[DFT (r2SCAN)] MnGeTe2 (R-3m): shear modulus of elasticity = 32 GPa, modulus of elasticity = 80 GPa
[DFT (r2SCAN)] Ba3ZrTi2N6 (Pmmn): shear modulus of elasticity = 47 GPa, modulus of elasticity = 123 GPa
[DFT (r2SCAN)] Hf4AsN4Te (Pmmm, no. 47): shear modulus of elasticity = 58 GPa, modulus of elasticity = 151 GPa
[DFT (r2SCAN)] Rb2Ba3Mo3Re2O20 (I41/a, no. 88): shear modulus of elasticity = 19 GPa, modulus of elasticity = 49 GPa
[DFT (r2SCAN)] Li2Ag8Pb5Mg5S20 (I-4): shear modulus of elasticity = 31 GPa, modulus of elasticity = 80 GPa
[r²SCAN+rVV10] Sr3CuP2 (P3m1, no. 156): shear modulus of elasticity = 11 GPa, modulus of elasticity = 29 GPa
[DFT (r2SCAN)] neptunium diboride (NpB2) (P6/mmm, no. 191): shear modulus of elasticity = 167 GPa, modulus of elasticity = 372 GPa
[DFT (r2SCAN)] Th9In2As8 (R-3m, no. 166): shear modulus of elasticity = 48 GPa, modulus of elasticity = 125 GPa
[DFT (r2SCAN)] CuZn2Al (Pmm2, no. 25): shear modulus of elasticity = 41 GPa, modulus of elasticity = 111 GPa
[DFT (r2SCAN)] Y3Ge2Te (Pmmn, no. 59): shear modulus of elasticity = 39 GPa, modulus of elasticity = 98 GPa
[DFT (r2SCAN)] beryllium silicon nitride (BeSiN2) (P-4m2, no. 115): shear modulus of elasticity = 194 GPa, modulus of elasticity = 461 GPa
[DFT (r2SCAN)] CsZr4N5 (R-3m, no. 166): shear modulus of elasticity = 90 GPa, modulus of elasticity = 229 GPa
[DFT (r2SCAN)] NaSc2Al7C7 (P-6m2, no. 187): shear modulus of elasticity = 96 GPa, modulus of elasticity = 234 GPa
[DFT (r2SCAN)] Nd2Ni2In (I41/amd, no. 141): shear modulus of elasticity = 32 GPa, modulus of elasticity = 84 GPa
[DFT (r2SCAN)] Ir3Te2Se6 (R-3, no. 148): shear modulus of elasticity = 57 GPa, modulus of elasticity = 140 GPa
[DFT (r2SCAN)] MgPt2Ru2IrO12 (Cmmm, no. 65): shear modulus of elasticity = 94 GPa, modulus of elasticity = 250 GPa